Computed values

the gas-phase reaction AlBrI2 → AlBrI + I was studied in ωB97M-V//PBE0-D3(BJ) in PySCF (remark: not checked against measurements), where its molar reaction enthalpy at 298 K equals 317.9 kJ/mol. the gas-phase protolysis AlCl3 + N2H4 → Al(NH2NH)Cl2 + HCl was studied in ωB97M-V//ωB97X-D3(BJ), where its ΔH of reaction at 298 K equals 39.5 kJ/mol, its reaction Gibbs free energy (T = 100 °C, p = 1 bar) equals 42.7 kJ/mol, its reaction Gibbs free energy (T = 200 °C, p = 1 bar) equals 43.2 kJ/mol, its reaction Gibbs free energy (T = 300 °C, p = 1 bar) equals 43.6 kJ/mol and its reaction Gibbs free energy (T = 400 °C, p = 1 bar) equals 43.7 kJ/mol. Within PBE0-D3(BJ)//ωB97X-D3(BJ), the reaction of MoOF4 with HCOOH to form MoO(HCOO)F3 and HF in the gas phase (remark: the same calculation in ωB97M-V missed its lab check on transition metals' reaction enthalpies) is found to have a ΔH of reaction at 298 K of 22.5 kJ/mol. Within r²SCAN+rVV10//PBE0-D3(BJ), the gas-phase reaction SiHBr3 → SiHBr2 + Br (remark: not checked against measurements) is found to have a molar reaction enthalpy at 298 K of 368.8 kJ/mol. Within r²SCAN-D4//ωB97X-D3(BJ), the gas-phase reaction Al(CH3CH(CH3)O)(CH3)2 + Si(OH)(OSiH3)3 → Al(OSi(OSiH3)3)(CH3CH(CH3)O)(CH3) + CH4 (second reactant: a molecular model of a lone silanol; surface modeled: silica) (remark: not checked against measurements; the new group bends back onto the metal, which a surface may not allow) is found to have a ΔH of reaction at 298 K of -185.5 kJ/mol. the gas-phase protolysis Pt(MeCp)(CH3)3 + HCl → Pt(MeCp)(CH3)2Cl + CH4 was studied in PW6B95-D3(BJ)//ωB97X-D3(BJ) (remark: the same calculation in ωB97M-V missed its lab check on transition metals' reaction enthalpies), where its ΔH of reaction at 298 K equals -81.3 kJ/mol. Within r²SCAN-D4//ωB97X-D3(BJ), the gas-phase abstraction Ru(dmpd)2 + H → Ru(CH3C(CH2)CHC(CH2)CH2)(dmpd) + H2 (dmpd: 2,4-dimethylpentadienyl) (remark: the same calculation in ωB97M-V missed its lab check on transition metals' reaction enthalpies) is found to have a ΔH of reaction at 298 K of -44.7 kJ/mol. Within rev-vdW-DF2//PBE0-D3(BJ), the gas-phase reaction MoOCl3 → MoCl3 + O (remark: not checked against measurements) is found to have a molar reaction enthalpy at 298 K of 668.6 kJ/mol. Within CCSD(T)//PBE0-D3(BJ), the gas-phase reaction cyclo[C(CH2CH3)CH2CH2CH2CH] → cyclo[C(CH2CH3)CH2CH2CHCH] + H (remark: not checked against measurements) is found to have a molar reaction enthalpy at 298 K of 353.5 kJ/mol. the gas-phase reaction SiCl3OC(CH3)(CHC(CH3)(O)) → SiCl3OC(CH3)(CHC(CH2)(O)) + H was studied in ωB97M-V//PBE0-D3(BJ) (remark: not checked against measurements), where its molar reaction enthalpy at 298 K equals 385.1 kJ/mol. Within r²SCAN-D4//PBE0-D3(BJ), the gas-phase reaction Ti(NMe2)3(OMe) → TiH(NMe2)3 + HCHO (remark: not checked against measurements) is found to have an enthalpy change of the reaction at 298 K of 256.5 kJ/mol. the gas-phase reaction InH2(nPr) → InH + C3H8 was studied in CCSD(T)//PBE0-D3(BJ) (remark: not checked against measurements), where its enthalpy change of the reaction at 298 K equals -34.9 kJ/mol. Within rev-vdW-DF2//PBE0-D3(BJ), the gas-phase reaction Mo(CH2CHCH2)Cp(CO)2 → MoCp(CO)2 + CH2CHCH2 (remark: not checked against measurements; a ground state's spin is unsure) is found to have a molar reaction enthalpy at 298 K of 333.1 kJ/mol. the gas-phase reaction AlH2(iPr-amd) → AlH2(CH3) + CH3CH(CH3)NC(CH3)NCHCH3 (iPr-amd: N,N'-diisopropylacetamidinate) was studied in ωB97M(2)//PBE0-D3(BJ) (remark: the same calculation in ωB97M-V missed its lab check), where its molar reaction enthalpy at 298 K equals 271.5 kJ/mol. Within rev-vdW-DF2//PBE0-D3(BJ), the gas-phase reaction cyclo[C(CCH)CHCHCHCHCH] → cyclo[C(CCH)CHCHCCHCH] + H (remark: not checked against measurements) is found to have a molar reaction enthalpy at 298 K of 466.8 kJ/mol. the gas-phase reaction Al(nBu)Cl2 → AlHCl2 + C4H8 (C4H8: 1-butene) was studied in ωB97M(2)//PBE0-D3(BJ) (remark: not checked against measurements), where its enthalpy change of the reaction at 298 K equals 127.7 kJ/mol. Within PBE0-D3(BJ), the gas-phase reaction SeEt2 + NH3 → SeEt(NH2) + C2H6 (remark: not checked against measurements) is found to have an enthalpy change of the reaction at 298 K of 39.3 kJ/mol and an entropy change of the reaction at 298 K and 1 bar of 10 J/(mol K). Within PBE0-D3(BJ)//ωB97X-D3(BJ), the gas-phase reaction Si(CH3)3(OCH3) + cyclo[OSiH2OSiH2] → Si(CH3)3(OSiH2OSiH2OCH3) (second reactant: a molecular model of a siloxane ring of two Si; surface modeled: silica) (remark: not checked against measurements) is found to have a ΔH of reaction at 298 K of -153.7 kJ/mol. Within PBE0-D3(BJ), the gas-phase reaction Zn(NMe2)2 + H2S → Zn(NMe2)(SH) + HNMe2 (remark: not checked against measurements) is found to have an enthalpy change of the reaction at 298 K of -86.2 kJ/mol and an entropy change of the reaction at 298 K and 1 bar of 26 J/(mol K). the gas-phase reaction AlCl2F → AlCl2 + F was studied in CCSD(T)//PBE0-D3(BJ) (remark: not checked against measurements), where its molar reaction enthalpy at 298 K equals 644.3 kJ/mol. Within PBE0-D3(BJ)//ωB97X-D3(BJ), the oxidative addition reaction Mo(C6H6)(CO)2 + NH3 → MoH(C6H6)(NH2)(CO)2 in the gas phase (remark: the same calculation in ωB97M-V missed its lab check on transition metals' reaction enthalpies) is found to have a ΔH of reaction at 298 K of -23.3 kJ/mol. Within r²SCAN+rVV10//PBE0-D3(BJ), the gas-phase reaction CH3NCH2 → CH2N + CH3 is found to have a molar reaction enthalpy at 298 K of 276.0 kJ/mol. Within ωB97M-V//PBE0-D3(BJ), the gas-phase reaction Ti(MeCp)Et3 → Ti(MeCp)HEt2 + C2H4 (remark: not checked against measurements) is found to have an enthalpy change of the reaction at 298 K of 119.7 kJ/mol, a reaction Gibbs free energy at 298 K and 1 bar of 77 kJ/mol, a reaction Gibbs free energy at 500 K and 1 bar of 46 kJ/mol and a reaction Gibbs free energy at 700 K and 1 bar of 16 kJ/mol. Within ωB97M(2)//PBE0-D3(BJ), the gas-phase reaction HfBr4 + H2S → HfBr3(SH) + HBr (remark: not checked against measurements) is found to have an enthalpy change of the reaction at 298 K of 67.5 kJ/mol.